barium gold phosphide (BaAuP) [P6̄m2], under uniaxial strain of +1.5% in the [0001] direction / SevenNet-0 (machine-learned potential) / mean atomic volume 27 Å³/atom
calcium cobalt antimonide (CaCoSb₂) [P4/nmm], external pressure of 6 GPa / PBEsol / mean atomic volume 20 Å³/atom
Mo₅Ni₂ intermetallic [C2/m], external pressure of 3 GPa / PBEsol / mean atomic volume 14 Å³/atom
Zn₇S₅SeTe [R3m], under uniaxial strain of +0.5% in the [0001] direction / HSE06 / mean atomic volume 22 Å³/atom